[PBEsol] V8SiGe3 (space group P422): formation enthalpy = -0.29 eV atom⁻¹
[PET-OMat-S+D3(BJ) (machine-learned potential)] YScInN3 (space group Imm2): formation enthalpy = -1.28 eV atom⁻¹